Calculated properties

InAuPdSn (space group F-43m) by DFT-r2SCAN → average volume per atom 20 Å³ per atom
PZT 50/50 (Pb2ZrTiO6) (space group P4/mmm) by GW (G0W0@PBE) → calculated bandgap energy 2.5 eV
niobium oxide arsenate (NbAsO5) (space group Cc) by SevenNet-l3i5 (machine-learned potential) (remark: without LO-TO splitting) → ω_max(Γ) 904 cm-1
Sc4In2GaAlN8 (space group Cm), +4.5% [010] uniaxial strain by DFT (LDA) → calculated minimum direct band gap 1.044 eV
VWSi2 (space group Pmmm) by DFT (LDA) → density 9.129 g/cm³, mean distance to the closest neighbouring atom 2.493 Å, lattice parameter a 3.173 Å, b-axis lattice constant 3.847 Å, unit-cell parameter c 4.336 Å, average distance from the W site to its 12 nearest neighbors 2.693 Å
2H-aluminium phosphide by GW (G0W0@PBE) → calculated bandgap energy 2.8 eV [experiment: AlP (adamantine, F-43m): band gap = 2.41 eV (300 K)]
NbMoN2 (space group P-3m1) by PET-OMAD-S (machine-learned potential) → elastic tensor component C44 200.5 GPa, Poisson's ratio νH in the Hill approximation 0.304, speed of sound (longitudinal, polycrystalline) 7.604 km/s, aggregate shear-wave velocity VS 4.035 km/s, ΘD (elastic) 619.2 K
CaZnO2 (space group Cmmm) by DFT-PBEsol (remark: without LO-TO splitting) → ω_max(Γ) 570 cm-1